Calculated properties

Q: What does r2SCAN give for In$_{2}$MgSiP$_{4}$ (space group I$\bar{4}$2m, no. 121)?
A: The electronic part of the relative permittivity at the r²SCAN level is 8.62.

Task: estimate the r2SCAN result for Na2IBr (space group R-3m).
Answer: electronic part of the relative permittivity at the r²SCAN level 3.00

Q: What does r2SCAN give for Sn$_{2}$AlCuP$_{4}$ (space group I$\bar{4}$2m, no. 121)?
A: The electronic part of the relative permittivity at the r²SCAN level is 11.88.

Q: What does r2SCAN give for calcium chloride iodide (space group P2$_{1}$3, no. 198)?
A: The electronic part of the relative permittivity at the r²SCAN level is 3.47.

Task: estimate the r2SCAN result for K$_{5}$NO$_{6}$H$_{4}$ (space group P1, no. 1).
Answer: electronic part of the relative permittivity at the r²SCAN level 2.28

Q: What does r2SCAN give for TiHf$_{2}$GeO$_{8}$ (space group I$\bar{4}$, no. 82)?
A: The electronic part of the relative permittivity at the r²SCAN level is 4.86.

Task: estimate the r2SCAN result for Li2GeO3 (space group Cmc21).
Answer: electronic part of the relative permittivity at the r²SCAN level 2.86

Q: What does r2SCAN give for AlHg$_{2}$PSe$_{2}$ (space group Imm2, no. 44)?
A: The electronic part of the relative permittivity at the r²SCAN level is 9.10.

Task: estimate the r2SCAN result for KLi2PS4 (space group I-42m).
Answer: electronic part of the relative permittivity at the r²SCAN level 3.84

In the lab, InBr (Cmcm) shows an electronic permittivity of 6.5.
Q: What does r2SCAN give for indium(I) bromide (space group Cmcm, no. 63)?
A: The electronic part of the relative permittivity at the r²SCAN level is 7.64.

Q: What does r2SCAN give for CsBrClF (space group Cm, no. 8)?
A: The electronic part of the relative permittivity at the r²SCAN level is 2.77.

Q: What does r2SCAN give for Sr3O2I2 (space group C2/m)?
A: The electronic part of the relative permittivity at the r²SCAN level is 3.65.

Q: What does r2SCAN give for TaGaBa$_{2}$O$_{6}$ (space group Fm$\bar{3}$m, no. 225)?
A: The electronic part of the relative permittivity at the r²SCAN level is 4.49.

Task: estimate the r2SCAN result for CuCsSe (space group Cmcm, no. 63).
Answer: electronic part of the relative permittivity at the r²SCAN level 4.15

Q: What does r2SCAN give for Cs4HgP2 (space group R-3m)?
A: The electronic part of the relative permittivity at the r²SCAN level is 4.88.

Task: estimate the r2SCAN result for CdZr(BO3)2 (space group R-3).
Answer: electronic part of the relative permittivity at the r²SCAN level 3.63